Simulation summary

- Nb3RuCN2 (Imm2): HSE volume 11 Å³/atom
- RbCsZnO2 (I4mm): r²SCAN volume 25 Å³/atom